When the reaction AlH2* → AlH* + H* on Al/Cu-terminated θ-CuAl2(101) is calculated with RPBE//rev-vdW-DF2 (remark: this method puts whole depositions too far uphill), the ΔrE for separately adsorbed species is -0.23 eV.